Calculated properties

GGA-PBEsol gives ScGaAl2N4 (P3m1) (-0.5% uniaxial strain along [0001]) a theoretical minimum direct energy gap of 3.091 eV.
HSE gives Sr4Ba3O7 (Immm) (-1.2% uniaxial strain along [001]) a theoretical minimum direct energy gap of 3.882 eV.
GGA-PBEsol predicts that AlSc2N3 (Pmmm) has a theoretical minimum direct energy gap of 0.278 eV.
DD-PBE0+SOC gives La3O4I (P4/mmm) a theoretical minimum direct energy gap of 4.593 eV.
HSE predicts that Rb2TeO3 (P321) (+1.5% biaxial strain in the (0001) plane, other dimensions held) has a theoretical minimum direct energy gap of 4.969 eV, a strain energy E_s of 1.878 meV atom⁻¹ and an average in-plane stress (tensile positive) of 0.817 GPa.
SCAN0 predicts that In5PAs2Sb2 (Imm2) (+1.2% shear strain between [100] and [001]) has a theoretical minimum direct energy gap of 0.895 eV.
LDA predicts that RbNaZn2P2 (P4mm) has a theoretical minimum direct energy gap of 0.642 eV.
r²SCAN gives YScIn2N4 (P4mm) a theoretical minimum direct energy gap of 1.060 eV.
DD-r²SCANH predicts that HgGeF6 (R-3) has a theoretical minimum direct energy gap of 7.736 eV.
r²SCAN-L predicts that Ti3HfSi2C6 (P3m1) (+1.5% biaxial strain in the (0001) plane) has a theoretical minimum direct energy gap of 1.094 eV.
HSE gives Rb2TeO4 (I4/mmm) a theoretical minimum direct energy gap of 3.670 eV.
r²SCAN gives InTlCs2Cl4 (P2/m) (on the lattice of Cs2TlInBr4) a theoretical minimum direct energy gap of 3.529 eV.
DD-RSH-CAM gives Cs2TeCl4I2 (I4/mmm) (at 3 GPa) a theoretical minimum direct energy gap of 2.797 eV.
HISS gives CdCu2SiSeTe3 (Cm) (-3% uniaxial strain along [100], other dimensions held) a theoretical minimum direct energy gap of 1.782 eV, a strain energy E_s of 7.497 meV atom⁻¹ and a σ (uniaxial, tension positive) of -3.088 GPa.
GGA-PBEsol predicts that Sc3CuO6 (P-1) (+3% biaxial strain in the (010) plane) has a theoretical minimum direct energy gap of 0.760 eV.
DD-RSH-CAM predicts that SnCu2Br6 (R-3) has a theoretical minimum direct energy gap of 2.696 eV.
HSE predicts that CaMgSe2 (P4/mmm) (-1.5% biaxial strain in the (100) plane) has a theoretical minimum direct energy gap of 2.243 eV.
HSE gives wulfenite (MoPbO4) (I4_1/a) (at 3 GPa) a theoretical minimum direct energy gap of 3.678 eV.
HSE gives LuBrI2 (P21/m) a theoretical minimum direct energy gap of 3.590 eV.
MS0 gives PbIrScMg (F-43m) (remark: doubtful: the gap is so narrow that the bands may be crossed or inverted) a theoretical minimum direct energy gap of 0.309 eV.
HSE gives Ge7Si3 (R3m) a theoretical minimum direct energy gap of 1.235 eV and a harmonic mean of the directional hole effective masses of 0.135 m0.
GGA-PBEsol gives AlBNP (P3m1) (-1.5% biaxial strain in the (0001) plane) a theoretical minimum direct energy gap of 1.264 eV.
DD-RSH-CAM+SOC gives CsClF6 (R-3) a theoretical minimum direct energy gap of 7.030 eV.
In the lab, unstrained ZnSe (zincblende, F-43m) shows a band gap of 2.67 eV. PBE0-1/3 gives ZnSe (+3% uniaxial strain along [001], other dimensions held) a theoretical minimum direct energy gap of 3.499 eV.
evGW@r²SCAN predicts that SnRhZrLi (F-43m) (-1.5% biaxial strain in the (001) plane) has a theoretical minimum direct energy gap of 2.128 eV.
rSCAN gives Al4As3Sb (Pmm2) (at 6 GPa) a theoretical minimum direct energy gap of 1.068 eV.
HSE predicts that BaSiS3 (C2/m) has a theoretical minimum direct energy gap of 4.144 eV and a harmonic mean of the directional hole effective masses of 1.445 m0.
HSE predicts that CdN6 (C2) (at 5 GPa) has a theoretical minimum direct energy gap of 2.708 eV.
HSE predicts that Al5GaN5P (R3) has a theoretical minimum direct energy gap of 3.330 eV.
r²SCAN predicts that In3GaAlAs5 (R3m) (on the lattice of In3GaAlP5) has a theoretical minimum direct energy gap of 0.668 eV.
HSE gives CuMgP (P6_3mc) a theoretical minimum direct energy gap of 1.250 eV.
HISS predicts that In2GaTeSe2 (P3m1) has a theoretical minimum direct energy gap of 1.060 eV.